Calculated properties

copper niobium sulfide (I222); r²SCAN+rVV10; density: 4.52 g/cm³; energy above competing phases: 69 meV/atom; cohesive energy: 4.56 eV/atom